## CdPt4Zn3 (I4/mmm)
r²SCAN results
volume per atom: 15.0 A^3/atom

## WOCl3 (C2/m)
r2SCAN+rVV10 results
E_form: -1.40 eV atom⁻¹
measured: WOCl3 (phase not stated): formation enthalpy -694.1 kJ/mol, or -1.439 eV/atom (single crystal)